Calculated properties

an adlayer of acac on Pt(111), 1.29 nm² cell, acac: acetylacetonate
functional: r²SCAN+rVV10//rev-vdW-DF2
remark: not checked against measurements
mean formation energy per adsorbate at 0.8 per nm², referenced to CH4(g), H2O(g) and H2(g): 5.15 eV
mean formation energy per adsorbate at 1.6 per nm², referenced to CH4(g), H2O(g) and H2(g): 5.15 eV
mean formation energy per adsorbate at 2.3 per nm², referenced to CH4(g), H2O(g) and H2(g): 5.18 eV
mean formation energy per adsorbate at 3.1 per nm², referenced to CH4(g), H2O(g) and H2(g): 5.56 eV
mean formation energy per adsorbate at 4.7 per nm², referenced to CH4(g), H2O(g) and H2(g): 6.04 eV

MoC [P-6m2], vacancy-mediated migration of Si, Mo-site substitutional–vacancy pair, vacancy also on the Mo site
functional: optB86b-vdW on r²SCAN geometries
remark: not checked against measurements
Eb(solute–vacancy), with Eb > 0 for attraction: 0.85 eV

B_Si–H complex near the SiO2/Si(001) interface (model 3), z = 7.7 Å into Si, with z = 0 at interface 1
functional: HISS
remark: one site in one model; shallow levels aren't counted
defect charge stable across the Si bandgap: 0.00 e

α-cristobalite SiO2(101) with 4.9 NH2 per 100 Å², etch step (*O)3Si(NH2) + HCl(g) → (*O)3SiCl + NH3(g) (HCl replacing NH2), cell area 1.63 nm²
functional: transition-state theory on HSE06-D3(BJ)//r²SCAN+rVV10
remark: r2SCAN+rVV10 missed its lab check on barriers; a higher saddle may lie on the way; a lower path may exist; a proton is already shared or passed in the adsorbed state; the saddle covers only a later part of the step; the surface is metastable, as it has a lower form
log base 10 of the per-second reaction rate constant of the adsorbed species at 25 °C: -8.7
log base 10 of the per-second reaction rate constant of the adsorbed species at 250 °C: 0.8
log base 10 of the per-second reaction rate constant of the adsorbed species at 600 °C: 5.9

beta-Si3N4, complex formed by a Si-on-N antisite defect and a Mg-on-Si substitution, 3-fold Si-coordinated N site, mean distance 1.74 Å, total magnetic moment 0 μB for q = -1 and 1 μB for q = -2, metastable configuration for q = -1
functional: DD-r²SCAN
remark: such barriers missed their lab check, and real ones can be far lower
height of the crossing point above the initial-state minimum in the configuration coordinate diagram, electron capture at q = -1: 0.26 eV
nonradiative electron capture barrier in the Marcus approximation, charge state -1 before capture: 0.30 eV
non-radiative hole-capture barrier by Marcus theory, starting from charge state -2: 1.56 eV

gas-phase reaction between TaBr5 and GeH3 yielding TaBr4 and GeH3Br by abstraction
functional: r²SCAN-D4//ωB97X-D3(BJ)
remark: the same calculation in ωB97M-V missed its lab check on transition metals' reaction enthalpies; strong spin-orbit coupling is left out
ΔH_rxn at 298 K: -62.0 kJ/mol

Zn/Sn co-doped rocksalt AlN with 25% Zn and 25% Sn on the cation sites, σ = 0, single SQS configuration, Al24Zn12Sn12N48
functional: r²SCAN+rVV10
CN_eff(Al): 5.6
average bond length lav of Al: 2.060 Å
CN_eff(Sn): 5.9
average bond length lav of Sn: 2.156 Å
CN_eff(Zn): 5.6
average bond length lav of Zn: 2.186 Å

ZrC [Fm-3m], in tension along [100], other stresses relaxed
functional: RPBE
remark: the same calculation in r2SCAN missed its lab check; in r2SCAN an instability sets in before the peak
tensile σ_ideal (first true-stress peak): 27.7 GPa

HNMe2 adsorbed on Ge(100)-(2×1), with one SH and one H on each dimer, and every SH on the same side of the row, coverage 0.78 per nm², reacted: C2H8N (with H from the surface, unbound)
functional: RPBE-D3//r²SCAN+rVV10
remark: not checked against measurements; other products may be lower
adsorption energy of the reacted state relative to the gas-phase molecule (negative if exothermic): -0.75 eV

H-Si(100) surface (2×1, 1 H on each dimer atom), etch step (*Si)2(*SiH)SiI + I2(g) → (*Si)(*SiH)SiI2 + *SiI (I2 breaking the Si-Si back bond), cell area 1.18 nm²
functional: transition-state theory on r²SCAN+rVV10
remark: this method missed its lab check on barriers; a lower path may exist
log10(r/s⁻¹) for barrier crossing per vacant site from the gas at 1 Torr and 25 °C: -18.4
log10(r/s⁻¹) for barrier crossing per vacant site from the gas at 1 Torr and 250 °C: -9.8
log10(r/s⁻¹) for barrier crossing per vacant site from the gas at 1 Torr and 600 °C: -5.1
log base 10 of the per-second reaction rate constant of the adsorbed species at 25 °C: -14.0
log base 10 of the per-second reaction rate constant of the adsorbed species at 250 °C: -2.7
log base 10 of the per-second reaction rate constant of the adsorbed species at 600 °C: 3.3

glassy Ga2O3, O atom (bonded to 3 Ga; 3.23 Å from the defect) at interstitial H (charge -1; as H on metal; nearest metals Ga at 1.6 Å, Ga at 1.9 Å, Ga at 2.9 Å, Ga at 3.0 Å and Ga at 3.4 Å)
functional: r2SCAN
remark: such values missed their lab check; a learned potential made the glass; usually not the lowest form at this charge; includes a lasting rearrangement of the glass
¹⁷O NMR quadrupolar coupling parameter C_Q: 4.21 MHz
EFG asymmetry parameter η: 0.66

rearranged form of amorphous HfO2 with F, then modified (O replaced by 2 F: 3.3 per nm²), recoil ejection of HfF5 from the surface, outward-normal kick to the whole HfF5 group incl. shared ligands, 1 Hf-O, 1 Hf-F and 4 F-Hf bonds to the surface, Hf 2.21 Å below the highest atom, 1.19 nm² cell, 0 K, one trajectory, 15.99 eV recoil
functional: r²SCAN molecular dynamics
remark: may be off, as the trajectory didn't conserve energy well; a learned potential made the glass
HfF5 kinetic energy perpendicular to the surface at 141.78 fs: 5.65 eV
HfF5 kinetic energy perpendicular to the surface at 167.52 fs: 5.31 eV
HfF5 kinetic energy perpendicular to the surface at 194.36 fs: 5.11 eV
HfF5 kinetic energy perpendicular to the surface at 221.36 fs: 4.91 eV
HfF5 kinetic energy perpendicular to the surface at 248.36 fs: 4.71 eV
HfF5 kinetic energy perpendicular to the surface at 274.94 fs: 4.55 eV

short-circuited CoAl/PbZr0.5Ti0.5O3/CoAl (001) heterostructure with Co-terminated CoAl and with PbZr0.5Ti0.5O3 in the tetragonal P4mm phase, 17 cation planes thick, ending in PbO, ordered alloy, CsCl-type CoAl strained to fit the film, abrupt single-domain model
functional: r²SCAN+rVV10
remark: the same calculation in HSE06 missed its lab check; sensitive to spin
electron barrier Φe at the interface with negative bound polarization charge: 1.21 eV
electron injection barrier at the electrode to which the polarization points: 0.50 eV
hole barrier height for polarization directed away from the interface: 1.60 eV
hole injection barrier at the electrode to which the polarization points: 2.31 eV

C replacing O, with added H, close to the interface of the a-SiO2/a-InGaZnO4 heterostructure, model no. 2, distance from interface 1 into the amorphous InGaZnO4: 6.6 Å
functional: r2SCAN
remark: one site in one model; a metastable level in HSE06; the glass itself may hold the carrier; the passivant doesn't stay bonded at the defect; the defect moves or rebonds away from this site; a nearby site is lower; a lower state of another sort isn't counted; includes a wider rearrangement of the stack; an unsure charge correction; its depth differs with its charge; the same calculation in HSE06 missed its lab check
+5/+4 CTL referenced to the VBM of amorphous InGaZnO4: 0.87 eV

SiC [P63mc], interstitial Ni at the Si core of the basal 90° Shockley partial, 4H polytype, Burgers vector 1/3⟨1-100⟩, line along ⟨11-20⟩, glide plane (0001), core structure: glide set, with the single-period reconstruction, one defect per 12.3 Å of line
functional: r2SCAN
shortest interatomic distance to Ni at the core in charge state 0: 1.99 Å
Löwdin atomic charge of Ni at the dislocation core (defect charge state 0): 0.64 e
separation between the most favourable binding site and the centre of the dislocation core in charge state 0: 0.7 Å
excess Voronoi volume of its most stable site in the clean dislocation core, for charge state 0: 9.3 %

interstitial H near the Ge(001)/Al2O3 interface, 0.2 Å into the Ge from interface 1, the upper (001) face of Ge against Al2O3, bonded to 1 O at charge +1, bonded to 1 Ge at charge -1
functional: r2SCAN
remark: one site in one model; one charge is only metastable; its depth differs with its charge; the same calculation in HSE06 missed its lab check
thermodynamic charge-state transition energy (+1/-1) from the top of the germanium valence band: 0.58 eV